Computed values

With MEAM (force field), we obtain for fcc iridium [#225] ((001) biaxial strain, ε∥ = +3%, ε⊥ = 0) an energy difference ΔE with respect to the unstrained lattice of 61.46 meV/atom and a mean in-plane normal stress in the tension-positive convention of 21.38 GPa.
Calculations on HfIr3 [#221] ((001) biaxial strain, ε∥ = +2.4%, ε⊥ = 0) with PET-OMAD-S (machine-learned potential) yield an energy difference ΔE with respect to the unstrained lattice of 31.05 meV/atom and a mean in-plane normal stress in the tension-positive convention of 13.11 GPa.
Calculations on ordered Ge0.75Si0.25 [#156] ((0001) plane strained biaxially by -4.5%) with GFN1-xTB (tight binding) yield an energy difference ΔE with respect to the unstrained lattice of 51.57 meV/atom and a mean in-plane normal stress in the tension-positive convention of -8.132 GPa.
With r2SCAN+D4, we obtain for wurtzite aluminum nitride [#186] ((0001) plane strained biaxially by +1.2%) an energy difference ΔE with respect to the unstrained lattice of 4.297 meV/atom and a mean in-plane normal stress in the tension-positive convention of 5.705 GPa.
With PBE+D3(BJ), we obtain for beta-Sn [I41/amd] (+1.6% biaxial strain in the (001) plane) (remark: doubtful) an energy difference ΔE with respect to the unstrained lattice of 3.249 meV/atom.
Calculations on sodium indate (NaInO2) [#166] ((0001) plane strained biaxially by +2.4%) with SevenNet-l3i5 (machine-learned potential) yield an energy difference ΔE with respect to the unstrained lattice of 11.08 meV/atom and a mean in-plane normal stress in the tension-positive convention of 5.519 GPa.
Calculations on SrZn2Sb2 [P-3m1] (+4.5% biaxial strain in the (0001) plane, other dimensions held) with DFT (PBEsol) yield an energy difference ΔE with respect to the unstrained lattice of 36.60 meV/atom and a mean in-plane normal stress in the tension-positive convention of 4.375 GPa.
With PBE+D3, we obtain for α-lithium aluminate [#166] (+3.38% [0001]/[1-100] shear strain) an energy difference ΔE with respect to the unstrained lattice of 2.056 meV/atom and a shear stress of 2.489 GPa.